Crystal	System	Theory	Remark	C-13 isotropic hyperfine constant (A_iso) on the maximum-spin atom, charge state +1 [MHz]
interstitial carbon close to the interface of Al2O3 with the (0001) face of 4H-SiC	d = 4.0 Å into a-Al2O3, interface 2 (4H-SiC C face, (000-1)), 1Al+2O bonded at charge +2, 5Al bonded at charge -4	DFT-HSE06	one site in one model; this method missed its lab check	38.7
interstitial carbon close to the interface of SiO2 with the (1-100) face of 4H-SiC	0.6 Å into amorphous SiO2 from interface 2, bonded to 1 C + 1 O at charge +2 and to 1 C + 2 Si at charge -2	DFT-HSE06	one site in one model; this method missed its lab check	452.4